## chalcopyrite AgInTe$_2$, temperature: 300
Boltzmann equation in PET-MAD, on a structure that the potential relaxed and DFT didn't results
average κ$_L$ at room temperature (MLIP, BTE): 1.79 W m-1 K-1
lattice contribution to the thermal conductivity at room temperature, maximum over all directions (Boltzmann transport, machine-learnt potential): 1.82 W m-1 K-1
smallest principal value of the MLIP-based BTE lattice thermal conductivity tensor at room temperature: 1.77 W m-1 K-1
lattice thermal conductivity anisotropy ratio κ$_{max}$/κ$_{min}$ at room temperature (BTE, machine-learned potential): 1.03
average lattice thermal conductivity without isotope scattering at room temperature from the Boltzmann transport equation with a machine-learned interatomic potential: 1.79 W m-1 K-1
phonon ⟨Γ/ω⟩ at room temperature (MLIP, BTE): 5.68 %
observed: thermal conductivity 0.8 W/(m K) (chalcopyrite, polycrystal, total thermal conductivity)

## As3 Ba3 In1 [Pnma], temperature: 300
Boltzmann equation in PET-MAD, on a structure that the potential relaxed and DFT didn't results
average κ$_L$ at room temperature (MLIP, BTE): 0.98 W m-1 K-1
lattice contribution to the thermal conductivity at room temperature, maximum over all directions (Boltzmann transport, machine-learnt potential): 1.66 W m-1 K-1
smallest principal value of the MLIP-based BTE lattice thermal conductivity tensor at room temperature: 0.60 W m-1 K-1
lattice thermal conductivity anisotropy ratio κ$_{max}$/κ$_{min}$ at room temperature (BTE, machine-learned potential): 2.75
average lattice thermal conductivity without isotope scattering at room temperature from the Boltzmann transport equation with a machine-learned interatomic potential: 0.98 W m-1 K-1
phonon ⟨Γ/ω⟩ at room temperature (MLIP, BTE): 2.20 %

## clinopyroxene MgGeO3 [C2/c], temperature: 300
Boltzmann equation in PET-MAD, on a structure that the potential relaxed and DFT didn't results
average κ$_L$ at room temperature (MLIP, BTE): 12.33 W m-1 K-1
lattice contribution to the thermal conductivity at room temperature, maximum over all directions (Boltzmann transport, machine-learnt potential): 17.71 W m-1 K-1
smallest principal value of the MLIP-based BTE lattice thermal conductivity tensor at room temperature: 9.24 W m-1 K-1
lattice thermal conductivity anisotropy ratio κ$_{max}$/κ$_{min}$ at room temperature (BTE, machine-learned potential): 1.92
average lattice thermal conductivity without isotope scattering at room temperature from the Boltzmann transport equation with a machine-learned interatomic potential: 12.67 W m-1 K-1
phonon ⟨Γ/ω⟩ at room temperature (MLIP, BTE): 1.10 %

## AgScSe2 [P-3m1], temperature: 300
Boltzmann equation in PET-MAD, on a structure that the potential relaxed and DFT didn't results
average κ$_L$ at room temperature (MLIP, BTE): 1.11 W m-1 K-1
lattice contribution to the thermal conductivity at room temperature, maximum over all directions (Boltzmann transport, machine-learnt potential): 1.32 W m-1 K-1
smallest principal value of the MLIP-based BTE lattice thermal conductivity tensor at room temperature: 0.67 W m-1 K-1
lattice thermal conductivity anisotropy ratio κ$_{max}$/κ$_{min}$ at room temperature (BTE, machine-learned potential): 1.96
average lattice thermal conductivity without isotope scattering at room temperature from the Boltzmann transport equation with a machine-learned interatomic potential: 1.11 W m-1 K-1
phonon ⟨Γ/ω⟩ at room temperature (MLIP, BTE): 7.55 %